Calculations on the (100) surface of tetragonal YSbP₂O₈ [I-4m2] with r2SCAN yield an E_surf of 0.4 J/m^2.
Calculations on the (11-21) surface of trigonal ordered Mg₀.₂Zn₀.₈Se [P3m1] with r2SCAN yield an E_surf of 0.5 J/m^2.
With r2SCAN, we obtain for the (110) surface of tetragonal Rh₄Tm₅Ge₁₀ [P4/mbm] an E_surf of 1.3 J/m^2.
With r2SCAN+rVV10, we obtain for the (210) surface of orthorhombic NiGe [Pnma] (without spin polarization) an E_surf of 1.7 J/m^2.